With HSE06 ΔSCF on r²SCAN geometries, we obtain for Se on Si's site next to interstitial Ni in diamond cubic Si (Fd-3m) (charge +2, atom: Ni with 5 Si at 2.31 to 2.42 Å and 1 Se at 2.33 Å, part of the defect) (remark: such values missed their lab check, which had only other elements; one k-point can split like atoms by about 0.3 eV) a Ni 2p core-level binding energy shift relative to interstitial Ni in charge state 0 of 0.85 eV.
Calculations on an O atom (bonded to 3 In and 1 Ga; 3.33 Å from the defect) at interstitial H (charge -1; as a hydroxyl; nearest metals Zn at 2.5 Å, Zn at 2.6 Å, Ga at 2.6 Å, Zn at 2.7 Å and Zn at 3.0 Å) in amorphous phase of In-Ga-Zn-O with 5:1:6 cation stoichiometry with LAK on r²SCAN geometries (remark: such values missed their lab check; a learned potential made the glass; it may ionize in a larger cell; metals trap two of the electrons, and in HSE06 such forms are almost never as stable as charge +1; includes a lasting rearrangement of the glass; the sign means little, as η is near 1) yield a ¹⁷O NMR quadrupolar coupling parameter C_Q of 2.92 MHz.
Calculations on a Zn atom (bonded to 4 O; to 5 O without the defect; 3.40 Å from the defect) at interstitial H (charge -1; as H on metal; nearest metals Zn at 1.6 Å, Zn at 1.8 Å, Zn at 2.2 Å, Zn at 3.3 Å and Zn at 3.3 Å) in amorphous In-Zn mixed oxide with a molar In-to-Zn ratio of 1:5 with r²SCAN (remark: such values missed their lab check; a learned potential made the glass; usually not the lowest form at this charge; includes a lasting rearrangement of the glass) yield a C_Q (e²qQ/h) of ⁶⁷Zn of -18.2 MHz and an EFG asymmetry parameter η of 0.64.
Calculations on a substitutional Mg impurity at the Si site paired with a substitutional S impurity at the C site (MgSi–SC) in 4H-SiC (4H polytype, charge 0, C3v symmetry, local vibrational mode: the 3rd highest of 3, mostly of atoms other than the defect's Mg, in a phonon gap) with PBEsol at r²SCAN's lattice (remark: its lab check passed, but had no case like this) yield a harmonic vibrational frequency of 682 cm^-1.
Calculations on a substitutional Hf impurity at the Al site paired with a substitutional Sc impurity at the Al site (HfAl–ScAl) in 2H-AlN (ground-state configuration in each charge state) with r²SCAN (remark: not checked against measurements) yield a defect relaxation volume for q = 0 of 16.6 Å^3, a dE_f/dε for biaxial strain in the (001) plane, tension positive, q = 0 of -362 meV/%, a lowest slope of formation energy vs. tensile strain among defect orientations, uniaxial stress along [100], charge 0 of -141 meV/% and a strain derivative of the defect formation energy for uniaxial stress along [100] (tensile strain positive), charge state 0, maximum over defect orientations of -113 meV/%.
With rev-vdW-DF2, we obtain for O₃ adsorbed on a (211) iridium surface already carrying 1.6 acetylacetonate groups per square nanometer (1.82 nm² cell, acac: acetylacetonate) (remark: includes a transfer of charge that depends on the cell, and is probably overstated; an adsorbed state may be short-lived; only a state on top of the layer, and a chemisorbed one may have been missed; it may split as it lands; the layer has a lower arrangement that the search missed; the search may have missed a lower arrangement of the layer) a longest intra-adsorbate O-O bond length of 1.33 Å.
Calculations on H adatom on Mo(321) precovered with 7.2 Cl atoms per nm² (surface cell area 1.11 nm²) with RPBE//rev-vdW-DF2 (remark: the same calculation in rev-vdW-DF2 missed its lab check on clean surfaces) yield a ΔEf (vs. H₂(g)) of -0.35 eV and a change in adsorption energy relative to the clean surface (positive = weaker binding) of 0.34 eV.
With HSE06-D3(BJ)//r²SCAN+rVV10 with a ωB97M-V cluster correction, we obtain for the etch step (*O)2SiF2 + H(g) → (*O)SiHF2 + *O• (H• breaking the Si-O back bond, from the Si side; once the site has reacted with 1 HF) on α-cristobalite SiO₂(101) with an F coverage of 4.9 nm⁻² (1.63 nm² surface cell) (remark: r2SCAN+rVV10 missed its lab check on barriers; semilocal DFT tends to lower or remove radicals' barriers) a backward reaction barrier of 0.94 eV.
With r²SCAN, we obtain for an In atom (bonded to 5 O; 3.51 Å from the defect) at an O vacancy with one H 3.9 Å away (charge +1; as H on metal; the missing O was bonded to 1 In and 3 Zn; the metals nearest to the vacant site are Zn at 2.0 Å, Zn at 2.1 Å, Zn at 2.4 Å, In at 2.5 Å and In at 3.0 Å) in amorphous phase of In-Ga-Zn-O with 3:1:1 cation stoichiometry (remark: not checked against measurements; a learned potential made the glass; without the cell's charged background, about 0.2 eV higher per unit of positive charge; with the core hole its sign may differ) an initial-state In 1s core-level shift (CLS) from the mean In binding energy in the defect-free film of 0.08 eV and an initial-state In 1s core-level shift (CLS) from the same atom's binding energy in the pristine structure of -0.16 eV.
Calculations on the 2-cation-layer rutile (P42/mnm) SnO₂(110) slab in vacuum (clean surface) with LDA on r²SCAN+rVV10 geometries (remark: not checked against measurements) yield a surface formation energy (mean of both faces) of 1.24 J m-2, an energy relative to bulk rutile (P42/mnm) of 833.0 meV per cation and an abs(E_vac(top face) − E_vac(bottom face)) of 0.00 eV.
With r²SCAN on r²SCAN+rVV10 geometries, we obtain for a free-standing (001) film of 6 cation layers cut from antipolar orthorhombic (Pbca) ZrO2 (indexed on a 10.1 × 5.3 × 5.1 Å cell, at +3% biaxial strain, bare) (remark: not checked against measurements; it may have no barrier to the lower form; only metastable) a surface formation energy (mean of both faces, relative to the equally strained crystal) of 1.56 J m-2, a formation energy from unstrained monoclinic (P21/c) bulk of 572.2 meV per cation and an abs(E_vac(top face) − E_vac(bottom face)) of 0.01 eV.
Calculations on a substitutional P impurity at the Ge site paired with an O interstitial (P_Ge–Oᵢ) in zinc-blende SiGe (an ordered alloy, charge 0, spin 1/2, about Cs symmetry, nucleus: Si with 1 P at 2.32 Å and 3 Ge at 2.37 to 2.41 Å, 2.32 Å from the atom with the most spin, mean of 2 alike) with HSE (remark: this charge is never the stable one; probably depends on the cell's size; sensitive to the k-mesh; the isotropic part lacks core polarization) yield a smallest-magnitude principal value of the ²⁹Si hyperfine tensor of -60.8 MHz, a ²⁹Si hyperfine parameter A2 (principal values ordered by magnitude) of -61.1 MHz and a largest-magnitude principal component of A(²⁹Si) of -78.0 MHz.
Calculations on the gas-phase dissociation Cr(CO)4(NMe3)⁺ → Cr(CO)3(NMe3) + CO⁺ with ωB97M-V//ωB97X-D3(BJ) (remark: not checked against measurements; far from the other functionals; the double hybrid and the other functionals disagree; a ground state's spin is unsure) yield an E_diss at 0 K of 9.20 eV.
Calculations on La on Hf's site next to Zr on Hf's site in monoclinic HfO2 (P21/c) (net spin 2 μB at charge +1 and 1 μB at charge 0) with HSE (remark: the host also self-traps holes; such energies were too low in their lab check) yield a vertical optical ionization energy, hole to the valence band, initial charge state +1 of 1.82 eV.
With HSE, we obtain for Mn on Ti's site in rutile TiO2 (P42/mnm) (charge 0, spin 3/2, about D2h symmetry, nucleus: Ti with 6 O at 1.93 to 1.99 Å, 2.93 Å from the atom with the most spin, mean of 2 alike) a site spin magnetisation (Voronoi-cell integration) of 0.005 electrons, a PAW-sphere s spin population of the atom of 0.002 electrons, a site-projected net spin of p character (PAW sphere) of 0.001 electrons and a d contribution to the site's PAW-sphere spin magnetisation of 0.004 electrons.
Calculations on the aqueous cleavage of the Si-O bond of Si(CH2CH2CF3)(OH)2-OSiH3 (a cluster model of a low-k film or a silane's monolayer) by water (helped by H3PO4) (3 further explicit waters, etchant at 1 mol/L, associative path) with LC-ωPBE-D3(BJ)/SMD//B3LYP-D4 (remark: this method missed its lab check) yield a ΔG(separated reactants → reactant complex) at 25 °C of 34.3 kJ/mol, a ΔG of the first intermediate (adduct) vs. separated reactants at 25 °C of 75.5 kJ/mol, a Gibbs free energy change from the separated reactants to the second intermediate, an adduct, at 25 °C of 94.7 kJ/mol, a G(TS3, Si-O breaking + H transfer) − G(separated reactants) at 25 °C of 94.3 kJ/mol and a free energy of the product complex with respect to the isolated reactants at 25 °C of 51.0 kJ/mol.
With GGA-PBEsol, we obtain for the band of the antisymmetric W-F stretch of F bonded to Ru and W (the higher in wavenumber of 2 such; one mode per cell) at the reacting site before the step WF5* → WF4* + F* (earlier: WF6 dissociates at its bond to F) on uncovered (0001) face of ruthenium (cell area 1.0 nm²) (remark: such values missed their lab check in r2SCAN+rVV10) a harmonic frequency of 477 cm^-1.
Calculations on a substitutional Tc impurity at the Ge site (TcGe) in rutile GeO₂ (charge 0, spin 3/2, about D2h symmetry, nucleus: Ge with 6 O at 1.86 to 1.91 Å, 3.46 Å from the atom with the most spin, mean of 4 alike) with DD-PBE0 on HSE06 geometries yield a ⁷³Ge quadrupolar coupling constant of 20.3 MHz and a site spin magnetisation (Voronoi-cell integration) of 0.003 electrons.
With ωB97X-D3(BJ), we obtain for the transition state (TS) of the gas-phase silylation Sn(N(CH₃)₂)4 + SiH₄ → Sn(N(CH₃)₂)3(SiH₃) + HN(CH₃)₂ (singlet PES) a bond-forming H···N distance of 1.16 Å and a Mayer bond order (MBO) of the H–N bond being formed of 0.52.
Calculations on the aqueous conversion of [Y(C2H7O7P2)(H2O)6]²⁺ (square antiprismatic, singlet, ligand bound by 2 phosphoryl O, protonated at alcohol O and phosphoryl O ×3) to [Y(C2H7O7P2)(H2O)8]²⁺ (capped square antiprismatic, singlet, ligand bound by 1 phosphoryl O, protonated at alcohol O and phosphoryl O ×3) (balanced by liquid water; ligand, in any protonation state: 1-hydroxyethane-1,1-diphosphonate) with ωB97M-V/SMD//B3LYP-D4 with 12 explicit outer waters and a learned potential's vibrations (remark: not checked against measurements; unsure by about 10 kJ/mol) yield a standard Gibbs energy difference (products − reactants) at 25 °C of 17.0 kJ/mol.
Calculations on an O atom (bonded to 2 In and 1 Ga at 1.82 to 2.09 Å) in amorphous In-Ga oxide (In:Ga = 1:1) (defect-free, quenched sample 7) with LAK on r²SCAN geometries (remark: such values missed their lab check; a learned potential made the glass) yield a ¹⁷O NMR quadrupolar coupling parameter C_Q of 4.13 MHz.
Calculations on RhCl(PF3)2 adsorbed on Rh(211) precovered with 5.6 Al per nm² (1.78 nm² cell) with optB88-vdW//rev-vdW-DF2 (remark: the same calculation in rev-vdW-DF2 missed its lab check on clean surfaces; an adsorbed state may be short-lived; it may split as it lands; a bond is so stretched that an adsorbate may be little more than its pieces; the clean surface was searched harder than the layer) yield a change in adsorption energy relative to the clean surface (positive = weaker binding) of 0.32 eV.
With HSE, we obtain for a substitutional N impurity at the O site paired with a substitutional Sr impurity at the Hf site (NO–SrHf) in HfZrO₄ (No. 7) (polar orthorhombic phase, Hf and Zr in alternate (001) planes, charge +2, spin 1/2, on the O site with 2 Hf and 1 Zr at a mean 2.11 Å, about C1 symmetry, nucleus: Hf with 7 O at 2.01 to 2.35 Å and 1 N at 2.65 Å, 2.65 Å from the atom with the most spin) (remark: the isotropic part lacks core polarization) a ¹⁷⁷Hf principal hyperfine coupling constant (smallest in magnitude) of 2.19 MHz, a ¹⁷⁷Hf principal hyperfine coupling constant (middle by magnitude) of 2.98 MHz and a principal component of A(¹⁷⁷Hf) with the largest absolute value of 4.47 MHz.
Calculations on an ordered monolayer of the amine C18H39N (R-NH2 → RNH2*, R = octadecyl) on bare tetragonal W₂N(001), of the β-Mo₂N type (3.64 molecules/nm², 2 per cell) with r²SCAN+rVV10 on rev-vdW-DF2 geometries (remark: this kind of calculation missed its lab check; such changes were mostly too negative) yield a change in work function after coating (Δφ) of -2.14 eV.
With harmonic transition-state theory on rev-vdW-DF2, we obtain for the reaction Ni(tmeda)Cl* + Al(C2H5)3Cl* → Ni(tmeda)(C2H5)Cl* + Al(C2H5)2Cl* on Al-terminated NiAl(100) (tmeda: tetramethylethylenediamine) (remark: this method missed its lab check on barriers; close to its periodic image, so may depend on the cell's size; a much lower path may exist; only an estimate, as no saddle converged; further bonds break past the saddle) a log10 k_fwd (s⁻¹ per site, unit coverages) at 200 °C of -17.6, a log10 k_fwd (s⁻¹ per site, unit coverages) at 300 °C of -12.6 and a log10 k_fwd (s⁻¹ per site, unit coverages) at 400 °C of -9.1.
With r²SCAN+rVV10, we obtain for the etch step (*N)3SiF + CH3F(g) → (*N)2SiF2 + *N(CH3) (CH3F breaking the Si-N back bond) on amorphous Si₃N₄ surface with 4.3 F/nm² and 4.3 NH/nm² (reacting Si: initial d(Si-F) = 1.58 Å, d(Si-N) = 1.73, 1.77, 1.80 Å, 1.80 Å bond broken, 1.16 nm² supercell) (remark: one patch of a glass that a learned potential made; one site of one small amorphous model; the surface is metastable, as it has a lower form) a ZPE(adsorbed reactant state) − ZPE(separated reactants) of 0.04 eV.
With ωB97M-V/SMD//B3LYP-D4 with 12 explicit outer waters and a learned potential's vibrations, we obtain for the aqueous conversion of [WO2(C3H3O4)2(OH)]⁻ (octahedral, singlet, ligand bound by 3 carboxyl O, protonated at carboxyl O ×2) to [WO(C3H2O4)(C3H3O4)(OH)2]⁻ (octahedral, singlet, ligand bound by 3 carboxyl O, protonated at carboxyl O) (balanced by liquid water; ligand, in any protonation state: malonate) (remark: not checked against measurements; unsure by about 10 kJ/mol) a standard Gibbs energy difference (products − reactants) at 25 °C of 2.0 kJ/mol.
Calculations on the reaction Ti(cyclo[CCHCHCHCH])Cl3* → TiCl3* + cyclo[CCHCHCHCH]* on Si/Ti-terminated Ti5Si3(0001) with RPBE//rev-vdW-DF2 (remark: this method puts whole depositions too far uphill; a bond is so stretched that an adsorbate may be little more than its pieces; the program warned about an electronic state) yield a reaction energy with each species adsorbed separately of -0.67 eV.
Calculations on an O atom (bonded to 3 Ga; 2.83 Å from the defect) at an O vacancy holding one H (charge +1; as H on metal; the missing O was bonded to 3 Ga; nearest metals Ga at 1.9 Å, Ga at 2.0 Å, Ga at 2.1 Å, Ga at 3.0 Å and Ga at 3.5 Å) in amorphous Ga-Zn mixed oxide with a molar Ga-to-Zn ratio of 5:1 with HSE06 on r²SCAN geometries (remark: such values missed their lab check; a learned potential made the glass) yield a ¹⁷O NMR quadrupolar coupling parameter C_Q of 5.01 MHz.
Calculations on H_i near the Al₂O₃/In₀.₅Ga₀.₅As(110) interface (0.1 Å into the In0.5Ga0.5As from interface 2, the lower (110) face of In0.5Ga0.5As against Al2O3, bonded to 1 As at charge +1, bonded to 1 Ga at charge -1, Fermi level at the VBM of In0.5Ga0.5As, against H2 molecules) with HISS (remark: one site in one model; not checked against measurements) yield a formation energy (q = 0) of 1.08 eV and a formation energy (q = -1) of 1.35 eV.
Calculations on dissociation of adsorbed RuCl₂(CO)₃ into RuCl(CO)₃* and Cl* on the Ru/Si-terminated (110) surface of CsCl-type RuSi at an extra Si precoverage of 14.4 nm⁻² (surface cell area 0.97 nm²) with harmonic transition-state theory on rev-vdW-DF2 (remark: this method missed its lab check on clean surfaces' barriers; the surface itself rearranges; may be too fast, as any rise to the separated fragments isn't counted) yield a 200 °C forward rate constant, log10(k/s⁻¹) of 6.7, a 300 °C forward rate constant, log10(k/s⁻¹) of 7.8, a 400 °C forward rate constant, log10(k/s⁻¹) of 8.5 and a log10 of the fraction of gas-phase collisions with the surface that lead to reaction at 300 °C of 0.0.
Calculations on an O vacancy near the interface of HfO2/SiO2 on Si(001) (model 2) (2.8 Å into the amorphous SiO2 from interface 3, the second interface of SiO2 with HfO2, at a site bonded to 2 Si) with HSE (remark: one site in one model) yield a total spin magnetization in charge state 0 of 0.00 Bohr magnetons and a d_min(Si–Si) across the vacancy, q = 0 of 2.45 Å.